{"formula": "MgScRhIn₃", "sg": "Pmma", "xc": "r2SCAN", "electronic density of states near the Fermi level (within about 0.4 eV) [states/eV per atom]": 0.293}
{"formula": "rhombohedral perovskite LaCuO₃", "case": "bismuth dopant on a copper site (BiCu), 1 of 8 replaced", "xc": "HSE06", "remark": "doubtful: the cells may differ in a second way, such as a distortion that only some of them made, so their differences needn't come from the stated change", "electronic density of states near the Fermi level (within about 0.4 eV) [states/eV per atom]": 0.067}